Simulation summary

| Crystal | System | Functional | Remark | Result |
|---|---|---|---|---|
| TiO2 (anatase, 16 f.u.) with Ti partially replaced by 2 In and 1 Mo | minimum-energy configuration among those examined, symmetry C2, at zero applied stress | r²SCAN+rVV10 | not checked against measurements | maximum O displacement from the ideal position 0.18 angstrom |
| Sr4Ti3O10:Pb (Ruddlesden-Popper structure, 1 Pb in place of Sr per 2 f.u.) | unstressed P1 phase | r²SCAN+rVV10 | not checked against measurements | maximum O displacement from the ideal position 0.18 angstrom |
| perovskite BaTiO3 with 1 Ga for Ti and 1 interstitial H in 8 formula units | lowest arrangement found, stress-free, space group P1 | r²SCAN+rVV10 | not checked against measurements | maximum O displacement from the ideal position 0.12 angstrom; average length of the bonds to hydrogen 0.967 angstrom; d_min of H bonds 0.967 angstrom; ECoN(H) 1 |
| rutile-type TiO2 with 2 Ga and 1 W substituted on the Ti sublattice per 16-formula-unit cell | energetically lowest arrangement found, zero-stress geometry, Fmm2 (No. 42) | r²SCAN+rVV10 | not checked against measurements | maximum O displacement from the ideal position 0.07 angstrom |
| perovskite BaTiO3 with 2 K for Ba and 1 O vacancy in 8 formula units | lowest arrangement found, stress-free, space group Cm | r²SCAN+rVV10 | not checked against measurements | maximum O displacement from the ideal position 0.16 angstrom |
| rutile TiO2 with 1 In for Ti and 1 Sb for Ti in 16 formula units | lowest arrangement found, stress-free, space group P1 | r²SCAN+rVV10 | not checked against measurements; the rutile cell can't hold a distortion that may lower it | maximum O displacement from the ideal position 0.18 angstrom |